First-principles data

Pb3MgS2SeTe [I4mm] by r2SCAN → cell volume per atom 28.3 Å3/atom